First-principles data

| crystal | space group | case | functional | result |
|---|---|---|---|---|
| LaAgOS | P4/nmm | (100) surface, 8.1 Å film | HSE06@PBE | electron affinity 2.45 eV |
| GaAl2P3 | P3m1 | - | PET-OMat-S (machine-learned potential) | formation energy -0.56 eV per atom |
| Al2Ga4P3As3 | P1 | - | DFT (PBEsol) | volume 21.4 Å³ per atom |
| (11-20)-oriented CoAg surface | P-6m2 | slab thickness = 5.4 Å | DFT (PBE) | work function 4.27 eV |